Simulation summary

| Crystal | Space group | System | Functional | Result |
|---|---|---|---|---|
| Cu6InSn | P-3m1 | 2 + 2 superlattice | DFT (r2SCAN) | N(E) within ~0.4 eV of EF 0.281 states/eV per atom |
| Pb₄SSeTe₂ | R3̄m, rhombohedral | - | DFT (r2SCAN) | a-axis lattice constant 4.459 angstrom; unit-cell parameter c 43.62 angstrom; crystal density 7.928 g/cm³; mean nearest-neighbour distance 3.110 angstrom; mean separation ⟨d⟩ between lead and its 6 closest neighbors 3.154 angstrom |